First-principles data

HSE06 (relaxed in HSE06) run on a-InGaZnO₄ with interstitial Cl, at a site where it rests at charge -1 as a chloride ion, with Cl bonded to In at 2.65 Å, Zn at 2.75 Å, Zn at 2.75 Å, In at 2.95 Å, Fermi level at the conduction band minimum, against ½Cl2 (remark: a learned potential made the glass; not checked against measurements; one site in one model) finished: formation energy (charge -1) = -0.90 eV
r2SCAN+rVV10 run on SiO₂(101) (α-cristobalite, 4.9 single silanols/nm²), reaction O-SiH3* + NH2 → O-SiH2* + NH3 (hydrogen abstraction by a radical; following O-H* + SiH3(NiPr2) → O-SiH3* + HNiPr2; the grafted Si is bonded to one O of the surface), periodic cell with a 1.63 nm² cross section finished: highest occupied level of the slab (before the step, relative to vacuum) = -8.12 eV, lowest unoccupied level of the slab (before the step, relative to vacuum) = -1.52 eV, change in the cell's outward dipole (at the transition state, from the surface before the step) = 0.32 e Å